With r2SCAN, we obtain for Sr3W2O9 (C2/c) an incompressibility of 107 GPa.

With r2SCAN+rVV10, we obtain for Na7TlCl8 (R-3m) an incompressibility of 29 GPa.

With r2SCAN, we obtain for K2Ra2BaO4 (Cm) an incompressibility of 32 GPa.

Calculations on Pt3Bi2Sb (Cmcm) with PBEsol yield an incompressibility of 129 GPa.

Calculations on Nb2SiTe4 (P21/c) with r2SCAN+rVV10 yield an incompressibility of 40 GPa.

Calculations on ZrVGe (P4/nmm) with r2SCAN yield an incompressibility of 138 GPa.

With r2SCAN, we obtain for MnRu2Ga3 (P4/mmm) an incompressibility of 161 GPa.

With r2SCAN+rVV10, we obtain for Sr8O7 (Cmme) an incompressibility of 77 GPa.